When rhombohedral HgCa2I4 (space group R-3m) is calculated with rVV10, the lattice parameter a is 4.456 Å and the lattice parameter c is 49.24 Å.
When cubic Fe4Y3Si4 (space group I-43m) is calculated with r2SCAN, the lattice parameter a is 7.076 Å.
When Hg on the Zn site (HgZn) in defect chalcopyrite Al2ZnTe4 (1/5 substitution) is calculated with HSE06, the lattice parameter a is 6.068 Å, the lattice parameter c is 11.88 Å, the average nearest-neighbor distance at the 4-coordinate dopant site is 2.828 Å and the lattice volume change on a per-atom basis is 1.136 %.
We ran r2SCAN on Rb incorporated on the K sublattice (site 1 of 2) in trigonal K3Ta2PbO9 (space group No. 164) (1/6 substitution) and found that its lattice parameter a is 5.782 Å, its lattice parameter c is 7.084 Å, its average nearest-neighbor distance at the 12-coordinate dopant site is 2.888 Å and its lattice volume change on a per-atom basis is 0.560 %.